First-principles data

When ordered Mg<sub>0.25</sub>Zn<sub>0.75</sub>Se<sub>0.125</sub>S<sub>0.125</sub>Te<sub>0.75</sub> [No. 8] is calculated with HSE06, the formation enthalpy is -0.81 eV atom⁻¹.

When Mn5Co6Si [Immm] (+4.5% biaxial strain in the (001) plane) is calculated with PBEsol, the DOS spin polarization near E<sub>F</sub> is 62.13 %, the max. atomic spin moment m<sub>s</sub> is 2.780 μ_B and the average in-plane stress (tensile positive) is 15.78 GPa.

When the chromium telluride Cr<sub>3</sub>Te<sub>4</sub> [No. 148] is calculated with MS1, the formation enthalpy is -0.06 eV atom⁻¹.

When MgCu<sub>3</sub>S<sub>2</sub>Se<sub>2</sub> [No. 160] is calculated with HSE06 (remark: doubtful: it includes the strain energy of another functional's geometry), the formation enthalpy is -0.34 eV atom⁻¹.